First-principles data

crystal, symmetry, functional, compression modulus [GPa]
Zr5W3Re4Si6, Amm2, r2SCAN, 226
RbNi12Cu3Zn7Te2, P4/mmm, r2SCAN, 86